Simulation summary

bare (001) surface of C54-TiSi2, surface Ti atom (bonded to 8 Si, and to C of the adsorbate; 0.1 Å above the adsorbate-free surface's top heavy atom) beside intact adsorbed MgCp2, coverage 0.64 per nm²
functional: r²SCAN on r²SCAN+rVV10 geometries
remark: the thin slab distorts; the surface is metastable, as it has a lower form; partly dissociated, with a bond stretched by over 18%
Bader charge of Ti (ground state): 1.32 e
Bader charge of Ti (with the core hole, counting its charge): 0.92 e

(111)-oriented TiN with O on every N site of the next growth layer and H attached to one of every three such O atoms, surface Ti atom (bonded to 3 O, and to 2 F and N of the adsorbate; 0.9 Å above the adsorbate-free surface's top heavy atom) beside reacted NF3 (split into F2N (on Ti) and F (on Ti)), coverage 1.08 per nm²
functional: r²SCAN on r²SCAN+rVV10 geometries
remark: an idealized termination; other products may be lower
Bader charge of Ti (ground state): 2.25 e
Bader charge of Ti (with the core hole, counting its charge): 1.89 e

anatase titanium dioxide [I41/amd], Bi substitutional on Ti (Bi_{Ti}), charge +1, atom: Ti with 6 O at 1.92 to 2.00 Å, 4.9 Å from the defect
functional: r2SCAN meta-GGA
Bader charge of Ti (ground state): 2.33 e
change in the Bader charge of Ti (from the perfect crystal): 0.00 e

β-Si3N4(0001) surface with 6.0 NH2 and 6.0 NH groups per nm², Ti atom (bonded to 4 I, and to N of the surface) of intact adsorbed TiI4, coverage 0.67 per nm²
functional: r²SCAN on r²SCAN+rVV10 geometries
remark: a bond of the surface opens; less sure, as electrons probably drifted into a level that the hole pulls down
Bader charge of Ti (with the core hole, counting its charge): 1.46 e
adsorbate's gain of Bader electrons with the core hole (which overstates the charge transfer): 0.43

amorphous HfO2 between TiN(001) electrodes with 5.2 more O per nm², Ti atom (bonded to 5 N at 2.05 to 2.16 Å and 1 Cl at 2.43 Å; bonded to the added Cl; in the electrode's outer plane) at interstitial Cl (2.3 Å into the amorphous HfO2 from the electrode's outer plane) in a stack
functional: r2SCAN meta-GGA
remark: one small model of the interface; the stack has a lower, rebuilt form; includes a wider rearrangement of the stack
Bader charge of Ti (ground state): 1.99 e

gaseous tetraethoxotitanium (Ti(OEt)4), Ti atom (bonded to 4 O), isolated molecule
functional: r²SCAN on r²SCAN+rVV10 geometries
Bader charge of Ti (ground state): 2.23 e
Bader charge of Ti (with the core hole, counting its charge): 2.02 e

Ti adatom on freestanding 1H-MoS2 (monolayer) with one Mo atom substituted by Re, where it lands
functional: r²SCAN+rVV10
Bader charge of Ti: 1.45 e
Hirshfeld moment of Ti: 0.60 μB
net spin moment: 1 μB
shortest Ti-S distance: 2.20 Å
shortest Ti-Re distance: 2.56 Å

pristine (010) facet of Pnma NiSi (smallest lattice constant b), Ti atom (bonded to 4 Cl, and to Si of the surface) of intact adsorbed TiCl4, coverage 0.89 per nm²
functional: r²SCAN on r²SCAN+rVV10 geometries
remark: the thin slab distorts; the surface is metastable, as it has a lower form; may be in another magnetic state; at best metastable, as a reacted form is lower
Bader charge of Ti (ground state): 1.70 e
Bader charge of Ti (with the core hole, counting its charge): 1.33 e
local spin moment of Ti (ground state): 0.00 μB
local spin moment of Ti (with the core hole): 2.12 μB
adsorbate's gain of Bader electrons with the core hole (which overstates the charge transfer): 1.35

TiN(001)/a-ZrO2/TiN(001) MIM structure, Ti atom (bonded to 5 N at 2.08 to 2.13 Å and 1 O at 2.13 Å; in the electrode's outer plane) in a stack
functional: r2SCAN meta-GGA
remark: one small model of the interface; the stack has a lower, rebuilt form
Bader charge of Ti (ground state): 1.93 e

ruthenium (Ru) [P63/mmc], Ti on Ru's site at the I2 stacking fault on (0001)
functional: r2SCAN meta-GGA
Bader charge of Ti (on the site nearest the fault plane): 1.46 e
distance from Ti to its nearest atom (on the site nearest the fault plane): 2.68 Å
Bader charge of Ti (far from the fault): 1.45 e
distance from Ti to its nearest atom (far from the fault): 2.656 Å
relaxation volume (far from the fault): 1.9 Å³

titanium carbide (TiC) [Fm-3m]
functional: r2SCAN meta-GGA
Bader charge of Ti (on the site beside 6 C): 1.77 e
Bader charge of C (on the site beside 6 Ti): -1.77 e